Formula	Case	Theory	Remark	¹⁷O quadrupolar coupling constant C_Q [MHz]	Electric field gradient asymmetry parameter
a-InGaZnO$_{4}$ (cooling rate 270 K/ps)	O atom (bonded to 2 In, 1 Ga and 1 Zn; 3.88 Å from the defect) at an O vacancy (charge 0; the missing O was bonded to 1 In, 1 Ga and 2 Zn; nearest metals Zn at 1.8 Å, Ga at 1.9 Å, In at 2.0 Å, Zn at 2.5 Å and Zn at 3.7 Å)	DFT (r2SCAN)	such values missed their lab check; a learned potential made the glass	2.45	0.52